Relaxed structures from a DFT study of the CsCl-type IrAl(110) / one sheet of graphene / CsCl-type IrAl(110) junction

They can include metastable forms and reference structures, such as a clean host or a free molecule. Learned potentials proposed many of the starting structures, and made any amorphous part.

The stack (40 Al, 20 C and 40 Ir atoms), relaxed in r2SCAN+rVV10 under constraints:
100
Lattice="4.238 0 0 0 12.1107 0 0 0 37" pbc="T T F"
Ir 2.119 0 6.5
Al 0 1.514 6.5
Ir 2.119 3.028 6.5
Al 0 4.542 6.5
Ir 2.119 6.055 6.5
Al 0 7.569 6.5
Ir 2.119 9.083 6.5
Al 0 10.597 6.5
Ir 0 0 8.597
Al 2.119 1.514 8.597
Ir 0 3.028 8.597
Al 2.119 4.542 8.597
Ir 0 6.055 8.597
Al 2.119 7.569 8.597
Ir 0 9.083 8.597
Al 2.119 10.597 8.597
Ir 2.119 0 10.683
Al 0 1.514 10.689
Ir 2.119 3.028 10.683
Al 0 4.541 10.689
Ir 2.119 6.055 10.683
Al 0 7.569 10.689
Ir 2.119 9.083 10.683
Al 0 10.597 10.689
Ir 0.001 0 12.736
Ir 0.001 3.028 12.736
Ir 4.237 6.055 12.736
Ir 4.237 9.083 12.736
Al 2.12 1.514 12.823
Al 2.119 4.541 12.823
Al 2.118 7.569 12.823
Al 2.119 10.597 12.823
Ir 2.121 0 14.795
Ir 2.12 3.027 14.795
Ir 2.117 6.055 14.795
Ir 2.118 9.083 14.795
Al 0.002 1.514 15.001
Al 0 4.541 15.001
Al 4.236 7.569 15.001
Al 0 10.597 15.001
C 2.473 0.268 18.469
C 3.884 0.268 18.472
C 0.354 1.479 18.468
C 1.764 1.479 18.472
C 2.473 2.69 18.469
C 3.883 2.69 18.472
C 0.353 3.902 18.469
C 1.764 3.902 18.471
C 2.472 5.112 18.471
C 3.883 5.112 18.471
C 0.353 6.324 18.471
C 1.764 6.324 18.469
C 2.472 7.535 18.473
C 3.883 7.534 18.469
C 0.354 8.746 18.473
C 1.764 8.745 18.47
C 2.473 9.957 18.471
C 3.884 9.957 18.47
C 0.354 11.167 18.471
C 1.765 11.167 18.471
Al 2.117 1.316 21.941
Al 2.118 4.344 21.941
Al 2.121 7.372 21.941
Al 2.12 10.399 21.941
Ir 4.236 2.83 22.146
Ir 0.001 5.858 22.146
Ir 0.002 8.885 22.146
Ir 0 11.913 22.146
Al 4.238 1.316 24.118
Al 0 4.344 24.118
Al 0.001 7.371 24.118
Al 0.001 10.399 24.118
Ir 2.118 2.83 24.205
Ir 2.12 5.858 24.205
Ir 2.12 8.885 24.205
Ir 2.119 11.913 24.205
Al 2.119 1.316 26.253
Ir 0 2.83 26.258
Al 2.119 4.344 26.253
Ir 0 5.858 26.258
Al 2.12 7.371 26.253
Ir 0.001 8.885 26.258
Al 2.119 10.399 26.253
Ir 0 11.913 26.258
Al 0 1.316 28.345
Ir 2.119 2.83 28.345
Al 0 4.344 28.345
Ir 2.119 5.857 28.345
Al 0 7.371 28.345
Ir 2.119 8.885 28.345
Al 0 10.399 28.345
Ir 2.119 11.913 28.345
Al 2.119 1.316 30.441
Ir 0 2.83 30.441
Al 2.119 4.344 30.441
Ir 0 5.857 30.441
Al 2.119 7.371 30.441
Ir 0 8.885 30.441
Al 2.119 10.399 30.441
Ir 0 11.913 30.441

One of the parted halves (20 Al, 20 C and 20 Ir atoms), relaxed in r2SCAN+rVV10 with the first 16 atoms held:
60
Lattice="4.238 0 0 0 12.1107 0 0 0 37" pbc="T T F"
Ir 2.119 0 6.5
Al 0 1.514 6.5
Ir 2.119 3.028 6.5
Al 0 4.542 6.5
Ir 2.119 6.055 6.5
Al 0 7.569 6.5
Ir 2.119 9.083 6.5
Al 0 10.597 6.5
Ir 0 0 8.597
Al 2.119 1.514 8.597
Ir 0 3.028 8.597
Al 2.119 4.542 8.597
Ir 0 6.055 8.597
Al 2.119 7.569 8.597
Ir 0 9.083 8.597
Al 2.119 10.597 8.597
Ir 2.117 0 10.682
Al 4.236 1.514 10.688
Ir 2.117 3.028 10.682
Al 4.237 4.541 10.688
Ir 2.118 6.055 10.682
Al 4.237 7.569 10.688
Ir 2.118 9.083 10.682
Al 4.237 10.597 10.688
Ir 4.235 0 12.734
Ir 4.234 3.028 12.734
Ir 4.236 6.055 12.735
Ir 4.236 9.083 12.734
Al 2.116 1.514 12.821
Al 2.116 4.541 12.822
Al 2.117 7.569 12.821
Al 2.117 10.598 12.821
Ir 2.113 0.001 14.792
Ir 2.113 3.028 14.793
Ir 2.116 6.055 14.792
Ir 2.116 9.084 14.792
Al 4.231 1.515 15.001
Al 4.233 4.54 15
Al 4.236 7.569 14.995
Al 4.234 10.599 14.997
C 0.197 0.349 18.509
C 1.608 0.349 18.508
C 2.316 1.56 18.525
C 3.726 1.56 18.524
C 0.197 2.771 18.525
C 1.608 2.771 18.525
C 2.316 3.983 18.514
C 3.726 3.982 18.513
C 0.197 5.193 18.491
C 1.607 5.193 18.492
C 2.316 6.404 18.468
C 3.726 6.404 18.469
C 0.197 7.616 18.455
C 1.608 7.615 18.457
C 2.316 8.827 18.452
C 3.726 8.827 18.453
C 0.197 10.038 18.466
C 1.608 10.038 18.466
C 2.316 11.249 18.487
C 3.726 11.249 18.487

One of the parted halves (20 Al and 20 Ir atoms), relaxed in r2SCAN+rVV10 with the first 16 atoms held:
40
Lattice="4.238 0 0 0 12.1107 0 0 0 37" pbc="T T F"
Al 0 1.316 28.345
Ir 2.119 2.83 28.345
Al 0 4.344 28.345
Ir 2.119 5.857 28.345
Al 0 7.371 28.345
Ir 2.119 8.885 28.345
Al 0 10.399 28.345
Ir 2.119 11.913 28.345
Al 2.119 1.316 30.441
Ir 0 2.83 30.441
Al 2.119 4.344 30.441
Ir 0 5.857 30.441
Al 2.119 7.371 30.441
Ir 0 8.885 30.441
Al 2.119 10.399 30.441
Ir 0 11.913 30.441
Al 2.124 1.316 21.927
Al 2.123 4.345 21.927
Al 2.123 7.372 21.927
Al 2.124 10.399 21.927
Ir 0.004 2.831 22.15
Ir 0.003 5.858 22.151
Ir 0.004 8.885 22.15
Ir 0.005 11.913 22.15
Al 0.004 1.316 24.119
Al 0.003 4.344 24.12
Al 0.003 7.372 24.12
Al 0.004 10.399 24.12
Ir 2.122 2.83 24.204
Ir 2.122 5.858 24.205
Ir 2.122 8.886 24.205
Ir 2.123 11.913 24.204
Al 2.12 1.316 26.251
Ir 0.001 2.83 26.259
Al 2.12 4.344 26.251
Ir 0.002 5.858 26.259
Al 2.121 7.372 26.251
Ir 0.002 8.885 26.259
Al 2.121 10.399 26.251
Ir 0.002 11.913 26.259
